DFT results

Within PBEsol ΔSCF on r2SCAN geometries, Ge_{In} in c-In2O3 (charge +1, on the In site with 6 O at 2.18 Å, atom: O with 1 Ge at 1.95 Å and 3 In at 2.20 to 2.29 Å, 2.0 Å from the defect) (remark: such values missed their lab check) is found to have an O 1s core-level shift (CLS) referenced to the ideal bulk crystal of 0.55 eV.

B-substituted wurtzite GaN (4.17% cation-site substitution) ((0001) thin film under -2% biaxial strain, one quasirandom Ga46B2N48 supercell) was studied in DFT-LDA (remark: not checked against measurements), where its electromechanical coupling coefficient k_t² equals 0.7 %.

the gas-phase oxidative addition Mo(CH2CHCH2)Cp(CO) + Si2H6 → Mo(CH2CHCH2)(SiH3)2Cp(CO) was studied in transition-state theory with Eckart tunneling on PW6B95-D3(BJ)//ωB97X-D3(BJ) (remark: the same calculation in ωB97M-V missed its lab check on rates; part of the path wasn't followed, so the barrier may be higher; overstated, as the saddle lies below the reactants; may be far slower at low pressure), where its log10 k_HPL at 100 °C (k in cm³/molecule/s) equals -13.8, its log10 k_HPL at 200 °C (k in cm³/molecule/s) equals -14.1, its log10 k_HPL at 300 °C (k in cm³/molecule/s) equals -14.3 and its log10 k_HPL at 400 °C (k in cm³/molecule/s) equals -14.4.

Within optB88-vdW//rev-vdW-DF2, CH3CHCH2 adsorbed on Ni(111) (remark: the same calculation in rev-vdW-DF2 missed its lab check) is found to have a ΔE_ads (negative for stable adsorption) of -1.04 eV and a ΔEf [CH4(g)/H2(g) reference] of 1.76 eV.

Within PBE0-D3(BJ)//ωB97X-D3(BJ), gaseous SnMe4 (name: tetramethyltin) (remark: not checked against measurements) is found to have a first vertical ionization energy of 9.36 eV and a first adiabatic ionization energy of 8.49 eV.

the aqueous cleavage of the Si-O bond of SiF2-O in the ring SiF2O(SiH2O) (a cluster model of strained SiO2) by HF (3 further explicit waters, etchant at 1 mol/L, an alternative to the lowest path found, associative path) was studied in PBE0-D3(BJ)/SMD//B3LYP-D4 (remark: this method missed its lab check; rough, as a constrained structure stands in for a saddle), where its Gibbs free energy of activation ΔG‡ at 25 °C for the greatest climb from the reactants or any previously reached minimum equals 42.2 kJ mol⁻¹.

Within a collision-limit estimate on CCSD(T)//PBE0-D3(BJ), the gas-phase reaction [In(NMe2)]2 → 2 In(NMe2) (remark: not checked against measurements) is found to have an upper-bound log10 k(p→∞) at 200 °C, with k in s⁻¹ of 5.1, an upper-bound log10 k(p→∞) at 300 °C, with k in s⁻¹ of 7.5 and an upper-bound log10 k(p→∞) at 400 °C, with k in s⁻¹ of 9.1.

Within r2SCAN-D4//ωB97X-D3(BJ), the gas-phase ion-pair formation e⁻ + Ta(OEt)2 → Ta(OEt)⁺ + OEt⁻ + e⁻ (remark: not checked against measurements; a ground state's spin is unsure) is found to have a thermochemical threshold Eth(0 K) of 10.12 eV.